With ωB97M-V//ωB97X-D3(BJ), we obtain for gaseous TiF4(PMe3) (name: tetrafluoro(trimethylphosphine)titanium) a titanium 3d content of the orbital containing the added electron in the relaxed negative ion of 77 %, a fluorine 2p content of the orbital containing the added electron in the relaxed negative ion of 13 %, a residual weight of the relaxed anion's extra-electron orbital after projecting out the occupied free-atom shells of 9 % and a r$_{rms}$ of the extra electron's orbital in the relaxed anion of 1.1 Å.
With transition-state theory on r2SCAN+rVV10, we obtain for the reaction O-H* + Ru(EtCp)2 → O-Ru(EtCp)* + EtCpH (Ru(EtCp)2 = bis(ethylcyclopentadienyl)ruthenium) at a full inhibitor layer of (tert-butyl)(dimethylamino)dimethylsilane (bound by SiMe2(tBu)(NMe2) + H* → SiC6H15* + C2H7N; 0.7 per nm²) on methylated amorphous SiO2 (a model of SiOCH), with 2.8 Si-CH3 and 1.4 OH per nm² (1.45 nm² cell, gas at 10 Pa) (remark: not checked against measurements; one patch of a glass that a learned potential made; the slab may have a lower form; with estimated vibrations) an Arrhenius activation energy for reaction from the adsorbed state (250 °C) of 2.48 eV, a lg(A/s⁻¹) for the forward reaction of the adsorbed reactant, T = 250 °C of 13.2, a log k (base 10, k in s⁻¹) for the surface reaction from the adsorbed state at 250 °C of -10.7, a log10(k$_{rev}$/s⁻¹) at 250 °C of 7.3, a −k$_{B}$ d ln k$_{des}$/d(1/T) of the gaseous product at 250 °C of 1.36 eV and a base-10 logarithm of the Arrhenius A factor for release of the gaseous product from the surface, in s⁻¹, at 250 °C of 19.2.
With rev-vdW-DF2, we obtain for a single H atom bound to the Rh(111) slab already carrying 2.5 C2H5C5H4 fragments per nm² (A = 1.57 nm²) (remark: this method missed its lab check on clean surfaces; the clean surface's cell may differ in width) a shift in adsorption energy vs. the clean surface (positive if weaker) of 0.11 eV.
Calculations on bare β-Si3N4(10-10) with r2SCAN+rVV10 (remark: a thin slab's edges, which may be those of its other face) yield a valence band edge energy on the absolute vacuum scale of -5.13 eV and a conduction band edge energy on the absolute vacuum scale of -3.23 eV.